Simulation summary

a shorted capacitor of polar (Pca21) Hf0.5Zr0.5O2 (001) between O-ended RuO2(100) electrodes, 8 cation planes thick, ordered alloy, rutile RuO2 strained to fit the film, abrupt single-domain model, polarization counted from cubic fluorite, with 1/2 O added and 1/2 H added for each outermost cation at its top interface, polarized toward the top interface, at the interface that the polarization points toward
functional: r2SCAN+rVV10
remark: not checked against measurements; the film reconstructed here
areal density of O-H bonds: 3.8 per nm²
shortest length of O-H bonds: 0.99 Å
mean length of O-H bonds: 1.00 Å